Calculated properties

Q: What does r²SCAN give for a Zn atom (bonded to 4 O; 3.67 Å from the defect) at an O vacancy holding two H (charge +2; as one H on metal and a hydroxyl; the missing O was bonded to 2 In, 1 Ga and 1 Zn; nearest metals In at 2.2 Å, Zn at 2.2 Å, In at 2.3 Å, Ga at 2.3 Å and In at 3.4 Å) in amorphous phase of In-Ga-Zn-O with 5:1:3 cation stoichiometry (remark: such values missed their lab check; a learned potential made the glass)?
A: The C_Q (e²qQ/h) of ⁶⁷Zn is -28.0 MHz and the asymmetry parameter of the nuclear quadrupole interaction is 0.45.

Task: estimate the HSE06 result for Rh on Ge's site in Ge4SeS3 (P-1) (an ordered alloy, on the 2i site with 2 S + 1 Se neighbours at a mean 2.48 Å) (remark: less sure for a partly filled d or f shell; a charge may not be stable).
Answer: (2−/3−) defect level above the top of the valence band 1.29 eV and (2−/3−) defect level below the bottom of the conduction band 0.35 eV

Task: estimate the r²SCAN on r²SCAN+rVV10 geometries result for a C atom (in C12H10Co2O6; bonded to 3 C and Co) of reacted dicobalt hexacarbonyl tert-butylacetylene (rearranged) on bare monoclinic HfO2(-111) (coverage 0.76 per nm²) (remark: other products may be lower).
Answer: Bader effective charge of carbon in the ground state -0.11 e

Task: estimate the r²SCAN on r²SCAN+rVV10 geometries result for a C atom (bonded to 3 H and Si) of intact adsorbed SiMe(NMe2)3 on adsorbate-free Cu (111) facet (surface concentration Γ = 1.14 nm⁻²).
Answer: Bader effective charge of carbon in the ground state -0.78 e

Q: What does r²SCAN on r²SCAN+rVV10 geometries give for a surface Pt atom (bonded to 9 Pt, and to Si of the adsorbate; 0.2 Å above the adsorbate-free surface's top heavy atom) beside the adsorbed product of the step SiHMe3 → SiMe3* + H* on bare Pt(111) (coverage 0.94 per nm²) (remark: the program warned about the relaxation's electronic state; the product may have lower forms)?
A: The Bader effective charge of platinum in the ground state is -0.52 e and the final-state Bader charge of Pt, including the core-hole charge is -0.40 e.

Q: What does rev-vdW-DF2 give for CH$_{2}$CHCC_ads on rhodium (100) (remark: this method missed its lab check)?
A: The formation energy (reference species: CH$_{4}$(g), H$_{2}$(g)) is 3.43 eV.

Q: What does r²SCAN+rVV10//rev-vdW-DF2 give for N$_{2}$H$_{4}$* → 2 NH$_{2}$* on C$_{6}$H$_{6}$-precovered Mo(110) (1.7 C$_{6}$H$_{6}$/nm²) (1.75 nm² of surface per periodic cell) (remark: not checked against measurements)?
A: The reaction energy E$_{rxn}$, non-interacting separate adsorbates is -3.04 eV.

Q: What does HSE06 give for Ga on Si's site next to interstitial Na in alpha-quartz SiO2 (P3221) (in its lowest form at each charge) (remark: not checked against measurements)?
A: The trace of the relaxation volume tensor for q = +1, E$_{F}$ at the VBM is 21.1 Å^3 and the trace of the relaxation volume tensor for q = +1, E$_{F}$ at the CBM is 37.9 Å^3.

Task: estimate the DD-r²SCAN result for a nitrogen–vacancy defect pair (N$_\text{O}$–Vac$_\text{O}$) in alpha-Al$_{2}$O$_{3}$ (spin magnetic moments of 1 and 0 μB in charge states 0 and -1, respectively).
Answer: mass-weighted lattice relaxation ΔQ between the 0 and -1 charge states 2.01 amu^½ Å and max. atomic displacement, 0/-1 0.24 Å

Q: What does LAK on r²SCAN geometries give for an O atom (bonded to 1 In and 2 Ga; to 2 In and 1 Ga without the defect; 3.95 Å from the defect) at an O vacancy holding one H (charge +1; as H on metal; the missing O was bonded to 1 In, 2 Ga and 1 Zn; nearest metals Ga at 2.0 Å, Zn at 2.1 Å, In at 2.3 Å, Ga at 2.4 Å and Ga at 3.4 Å) in amorphous phase of In-Ga-Zn-O with 2:3:1 cation stoichiometry (remark: such values missed their lab check; a learned potential made the glass; includes a lasting rearrangement of the glass)?
A: The ¹⁷O quadrupolar coupling constant C_Q is -3.77 MHz.

Q: What does HSE06 give for a gold-for-aluminum substitution (Au$_\text{Al}$) in AlN (charge 0, spin 1, about C1 symmetry, nucleus: N with 3 Al at 1.86 to 1.89 Å and 1 Au at 2.18 Å, 2.18 Å from the atom with the most spin)?
A: The ¹⁴N principal hyperfine coupling constant (smallest in magnitude) is 1.05 MHz, the intermediate-magnitude principal value of the ¹⁴N hyperfine tensor is 2.08 MHz, the ¹⁴N HFC tensor principal value of greatest magnitude is 31.1 MHz and the core spin-polarisation contribution to the ¹⁴N Fermi contact term is -10.1 MHz.

Q: What does r²SCAN+rVV10//rev-vdW-DF2 give for Ni(iPr-amd)2* → Ni(CH$_{3}$CH(CH$_{3}$)NC(CH$_{3}$)NC(CH$_{3}$)CH$_{3}$)(iPr-amd)* + H* on Al/Ni-terminated NiAl(110) at a CH$_{3}$ precoverage of 2.4 nm⁻² (1.64 nm² cell, iPr-amd: N,N'-diisopropylacetamidinate) (remark: the same calculation in rev-vdW-DF2 missed its lab check on clean surfaces' barriers; the barrier may be far too high, as the path may not begin at the reactant's lowest pose; the surface itself rearranges)?
A: The E$_{TS}$ − E$_{IS}$, with the adsorbed reactant as initial state is 1.50 eV.

Q: What does optB86b-vdW on r²SCAN geometries give for a bismuth-for-ruthenium substitution (Bi$_\text{Ru}$) in tetragonal Ru$_{2}$Al$_{3}$ (I4/mmm, No. 139) (remark: not checked against measurements)?
A: The solution energy of Bi relative to bulk Bi and bulk Ru is 4.20 eV.

Task: estimate the PBEsol on r²SCAN geometries result for Al migration by the interstitial mechanism in Mo3Si (Pm-3n) (remark: not checked against measurements).
Answer: relative energy of the true interstitial configuration, referenced to the most stable configuration with the atom on a host site 0.05 eV

Q: What does LAK with a full core hole on r²SCAN geometries give for an O atom (neighbours Zn at 1.84 Å (which has 4 O), Zn at 1.87 Å (5 O), Zn at 1.93 Å (5 O)) in amorphous phase of In-Ga-Zn-O with 1:3:6 cation stoichiometry (defect-free, melt-quenched sample 8, broadened by 1 eV, energy scale aligned to the experimental peak of ZnO) (remark: such values missed their lab check; a learned potential made the glass)?
A: The O K-edge onset energy (σ = 0.25 Mb) is 531.62 eV, the spectral centroid E$_{c}$ of the oxygen K-edge absorption in the range 528 to 548 eV is 538.66 eV, the O K-edge XAS peak position (1st of 3 peaks) is 534.6 eV, the photon energy of O K-edge absorption peak 2 of 3 is 541.4 eV and the photon energy at the 3rd of 3 O K-edge absorption maxima is 543.8 eV.

Q: What does r²SCAN+rVV10//rev-vdW-DF2 give for the reaction Si3H8* → SiH3SiH2SiH2* + H* on Si-terminated tetragonal MoSi2(112) precovered with 6.5 Br per nm² (1.24 nm² cell) (remark: the same calculation in rev-vdW-DF2 missed its lab check on clean surfaces' barriers; the layer has a lower arrangement that the search missed; the surface itself rearranges; the layer rearranges into a higher form than its reference, and a lower one may exist)?
A: The E$_{a}$,app (from the gas-phase reactant) is 0.61 eV.

Q: What does PBEsol give for the band of the symmetric C-H stretch of CH3 bonded to Si (the higher in wavenumber of 2 such; one mode per cell) at the reacting site after the step O-H* + O-SiMe2(NMe2)* → (O)2SiMe2* + HNMe2 (earlier: SiMe2(NMe2)2 binds at O-H and loses NMe2 as HNMe2) on a-InGaZnO$_{4}$ (6.9 OH/nm²) (cell covering 1.2 square nanometres) (remark: not checked against measurements; one small patch, and a learned potential made the glass; the product may have lower forms)?
A: The absolute IR intensity A per cell (E-field perpendicular to the surface) is 2.4 km/mol.

Task: estimate the PBEsol on HSE06 geometries result for an O vacancy with added NH (charge +5; spin moment 1 μB; 1.3 Å into the amorphous In2O3 from the interface; nearest its centre are O at 0.9 Å, H at 1.4 Å and N at 1.4 Å) in a stack of amorphous In$_{2}$O$_{3}$ with an amorphous HfO$_{2}$ overlayer (remark: atoms' shifts narrowly missed their lab check; one small model of the interface; includes a wider rearrangement of the stack; atoms move off their sites; the passivant doesn't stay bonded at the defect).
Answer: defect-induced initial-state O 1s core-level shift for one atom 0.9 Å from the defect center 3.35 eV, defect-induced initial-state O 1s core-level shift for one atom 1.7 Å from the defect center 3.41 eV, defect-induced initial-state O 1s core-level shift for one atom 2.3 Å from the defect center 1.44 eV, defect-induced initial-state O 1s core-level shift for one atom 2.6 Å from the defect center 0.70 eV, defect-induced initial-state In 3d core-level shift for one atom 2.8 Å from the defect center 1.06 eV and defect-induced initial-state In 3d core-level shift for one atom 2.9 Å from the defect center 1.01 eV

Q: What does RPBE on PBEsol geometries give for substitutional Ni (Al site) at the 1/2⟨110⟩ dislocation of 60° character in cubic Al (Fm$\bar{3}$m, No. 225) (b = 1/2⟨110⟩, line direction ⟨110⟩, slip plane (111), defect spacing of 8.5 Å along the line) (remark: the same calculation in r2SCAN missed its lab check)?
A: The segregation energy to the dislocation, sign chosen so that positive means attraction is 0.30 eV.

Q: What does HSE06 on r²SCAN geometries give for an O atom (bonded to 3 Ga; 3.66 Å from the defect) at an O vacancy holding two H (charge +2; as one H on metal and a hydroxyl; the missing O was bonded to 3 Ga and 1 Zn; nearest metals Ga at 1.8 Å, Ga at 2.0 Å, Ga at 2.4 Å, Zn at 2.7 Å and Ga at 3.5 Å) in amorphous phase of In-Ga-Zn-O with 1:4:1 cation stoichiometry (remark: such values missed their lab check; a learned potential made the glass)?
A: The ¹⁷O quadrupolar coupling constant C_Q is 4.98 MHz.

Task: estimate the rev-vdW-DF2 result for an antiparallel bilayer of MgBr2 on HfSe2 in AbC CbA stacking (sites lettered from the bottom, anions in capitals, strained to a common lattice) (remark: not checked against measurements; sensitive to the choice of valence shells).
Answer: relative stacking energy (AbC AcB set to zero) 61.12 meV per unit cell and distance from the top atomic plane of the lower layer to the bottom atomic plane of the upper layer 3.754 Å

Q: What does HISS give for an O vacancy near the interface of Al2O3 on As-terminated GaAs(001) (4.7 Å into the amorphous Al2O3 from interface 1, the upper As-terminated (001) face of GaAs against Al2O3, at a site bonded to 2 Al, Fermi level at the VBM of GaAs, against O2 molecules) (remark: one site in one model; not checked against measurements)?
A: The E$_{f}$ (q = +1) is 6.45 eV and the E$_{f}$ (q = 0) is 5.67 eV.

Task: estimate the ωB97X-D3(BJ) result for gaseous TeMe(NEt2)⁻ (doublet, in loosely held pieces, anion of: (diethylamido)(methyl)tellurium).
Answer: zero-point energy E$_{ZP}$ 4.678 eV

Task: estimate the r²SCAN result for an O atom (bonded to 1 In and 3 Zn at 2.01 to 2.07 Å) in amorphous In-Zn oxide (In:Zn = 1:3) (defect-free, quenched sample 6) (remark: such values missed their lab check; a learned potential made the glass).
Answer: ¹⁷O quadrupolar coupling constant C_Q 3.27 MHz and asymmetry parameter of the nuclear quadrupole interaction 0.58

Q: What does PBEsol on HSE06 geometries give for Au on Ge's site in diamond-cubic Ge (Fd-3m) (at the measured lattice, charge -2, spin 1/2, about Cs symmetry, nucleus: Ge with 3 Ge at 2.43 to 2.46 Å and 1 Au at 2.45 Å, with the most spin) (remark: not a gapped ground state in this method; sensitive to the k-mesh; rough, as it's sensitive to the k-mesh; the isotropic part lacks core polarization)?
A: The isotropic component of the germanium-73 hyperfine tensor is -56.8 MHz and the b(⁷³Ge) (hyperfine tensor with A∥ = a + 2b) is -5.38 MHz.

Task: estimate the r²SCAN on HSE06 geometries result for Os on C's site in C (Fd-3m) (charge -1, spin 1/2, about C3v symmetry, nucleus: C with 4 C at 1.54 to 1.56 Å, 3.08 Å from the atom with the most spin, mean of 3 alike) (remark: in a test radical the isotropic part was over 25% off the all-electron value).
Answer: ¹³C isotropic hyperfine parameter a$_{iso}$ 14.1 MHz and b(¹³C) (where A∥ = a + 2b) 0.46 MHz

Task: estimate the r²SCAN result for an O atom (bonded to 2 In and 1 Ga at 1.82 to 2.12 Å) in amorphous In-Ga oxide (In:Ga = 1:1) (defect-free, quenched sample 7) (remark: such values missed their lab check; a learned potential made the glass).
Answer: ¹⁷O quadrupolar coupling constant C_Q 4.79 MHz and asymmetry parameter of the nuclear quadrupole interaction 0.26

Task: estimate the r²SCAN result for a platinum-for-germanium substitution (Pt$_\text{Ge}$) in rutile GeO$_{2}$ (P4$_{2}$/mnm, No. 136).
Answer: nearest-neighbour Pt–O distance, charge state +1 1.93 Å, platinum displacement from the lattice site in the +1 charge state 0.00 Å, nearest-neighbour Pt–O distance, charge state 0 1.97 Å and platinum displacement from the lattice site in the 0 charge state 0.01 Å

Q: What does LC-ωPBE-D3(BJ)/SMD//B3LYP-D4 give for the aqueous cleavage of the Ge-Ge bond of GeH(GeH$_{3}$)(OH)-GeH$_{3}$ (a cluster model of germanium) by acid hydrolysis with H$_{3}$O⁺ (3 additional explicit water molecules, 1 M etchant, direct pathway without adduct formation) (remark: this method missed its lab check; probably too high, as the hydronium must stay beside the bond)?
A: The Gibbs free energy of the reactant complex relative to the separated reactants at 25 °C is 18.7 kJ/mol, the transition-state Gibbs energy measured from the separated reactants, for formation of the Ge-O bond, breaking of the Ge-Ge bond and transfer of H, 25 °C is 184.0 kJ/mol and the relative free energy of the product complex (PC) at 25 °C, with the sum of the isolated reactants set to zero is 23.4 kJ/mol.

Task: estimate the optB86b-vdW result for a parallel bilayer of CdI2-type ZnBr2 on HfSe2 in AbC BcA stacking (sites lettered from the bottom, anions in capitals, strained to a common lattice) (remark: not checked against measurements).
Answer: computed bandgap 0.49 eV

Task: estimate the binary-encounter-Bethe (BEB) theory on G0W0 levels//ωB97X-D3(BJ) result for gaseous RhCp(CO)(NCMe) (name: (acetonitrile)(carbonyl)(cyclopentadienyl)rhodium) (remark: not checked against measurements).
Answer: total electron impact ionisation cross-section at 8 eV 0.672 Å², total electron impact ionisation cross-section at 10 eV 2.20 Å², total electron impact ionisation cross-section at 12 eV 3.96 Å², total electron impact ionisation cross-section at 15 eV 7.11 Å², total electron impact ionisation cross-section at 20 eV 13.2 Å² and total electron impact ionisation cross-section at 30 eV 22.0 Å²

Task: estimate the BEEF-vdW on rev-vdW-DF2 geometries result for an ordered monolayer of the carboxylic acid C13H26O2 (R-COOH → RCOO* + H*, R = dodecyl, H* on a surface anion) on uncoated hexagonal La$_{2}$O$_{3}$ (0001) (grafting density 2.99 molecules/nm², 2 per simulation cell) (remark: not checked against measurements; includes a rearrangement of the surface).
Answer: SAM formation energy per molecule vs the unfunctionalized surface and gas-phase precursor (negative if exothermic) -2.31 eV